Calculated properties

Compound; Functional; Remark; Log10 of an upper bound on the rate constant in cm³ molecule⁻¹ s⁻¹ (100 °C, high-pressure limit); Log10 of an upper bound on the rate constant in cm³ molecule⁻¹ s⁻¹ (200 °C, high-pressure limit); Log10 of an upper bound on the rate constant in cm³ molecule⁻¹ s⁻¹ (300 °C, high-pressure limit); Log10 of an upper bound on the rate constant in cm³ molecule⁻¹ s⁻¹ (400 °C, high-pressure limit)
exchange reaction InH2Cl(g) + BH3(g) → InH3(g) + BH2Cl(g); collision-limit rate theory on PBE0-D3(BJ)//ωB97X-D3(BJ); "not checked against measurements; no saddle was found, and the real rate may be far lower"; -12.6; -11.9; -11.4; -11.1
exchange reaction MoHCl3(g) + AlH3(g) → MoH2Cl2(g) + AlH2Cl(g); collision theory for hard spheres 5 Å across; "not checked against measurements; no saddle was found, and the real rate may be far lower; the pair may lose H2 instead"; -9.4; -9.3; -9.3; -9.2
the gas-phase protolysis Sn(OH)Cl + H2O → Sn(OH)2 + HCl; collision-limit rate theory on CCSD(T)//ωB97X-D3(BJ); "the same calculation in ωB97M-V missed its lab check on rates; no saddle was found, and the real rate may be far lower"; -18.4; -16.5; -15.3; -14.4
the gas-phase protolysis Sc(OH)Cl2 + H2O → Sc(OH)2Cl + HCl; collision-limit rate theory on r2SCAN-D4//ωB97X-D3(BJ); "the same calculation in ωB97M-V missed its lab check on rates; no saddle was found, and the real rate may be far lower; the pair may be trapped as a complex"; -14.6; -13.4; -12.6; -12.0
exchange reaction Zr(C2H5)F3(g) + Zn(C2H5)2(g) → Zr(C2H5)2F2(g) + Zn(C2H5)F(g); collision-limit rate theory on ωB97M-V//ωB97X-D3(BJ); "not checked against measurements; no saddle was found, and the real rate may be far lower"; -25.6; -22.1; -19.9; -18.3